## Sn$_{3}$AlNi$_{4}$Ca$_{2}$ (P$\bar{4}$m2, tetragonal)
r2SCAN results
maximum ρλ over the transport axes: 19.6 ×10⁻¹⁶ Ω m²

## Y2FeAl3 (P63/mmc)
r2SCAN results
maximum ρλ over the transport axes: 32.5 ×10⁻¹⁶ Ω m²

## CaLaPt2In4 (Amm2)
r2SCAN results
maximum ρλ over the transport axes: 21.1 ×10⁻¹⁶ Ω m²

## NaGeTeO5 (C2/c)
r2SCAN results
maximum ρλ over the transport axes: 402 ×10⁻¹⁶ Ω m²

## Ag$_{2}$IrMg$_{4}$ (R$\bar{3}$m, rhombohedral)
r2SCAN results
maximum ρλ over the transport axes: 16.3 ×10⁻¹⁶ Ω m²

## ordered Zr$_{0.5}$Ti$_{0.5}$Sb (P2$_{1}$, monoclinic)
r2SCAN results
maximum ρλ over the transport axes: 19.2 ×10⁻¹⁶ Ω m²

## Au$_{3}$GeP$_{7}$ (P2$_{1}$/m, monoclinic)
r2SCAN results
maximum ρλ over the transport axes: 232 ×10⁻¹⁶ Ω m²

## La2IrAl3 (P63/mmc)
r2SCAN results
maximum ρλ over the transport axes: 41.0 ×10⁻¹⁶ Ω m²
spin polarization P of the electric current: 16 %